Within r2SCAN, Ta₂Nb₃Mo₂ (space group R3̄m) is found to have a heat of formation of -0.1 eV/atom.
Within r2SCAN, LiVF₅ (space group C2/c) is found to have a heat of formation of -3.2 eV/atom.